Simulation summary

compound, system, functional, remark, mass-weighted lattice relaxation ΔQ between the 0 and -1 charge states [amu^½ Å], maximum displacement of any atom between the q = 0 and q = -1 geometries [Å]
zinc-blende GeSi, "C(Si)-H(i), ordered alloy, total magnetic moment 1 μB for q = 0 and 0 μB for q = -1, metastable configuration for q = -1", DD-r2SCAN, the same atoms are lower as another defect, 2.63, 0.24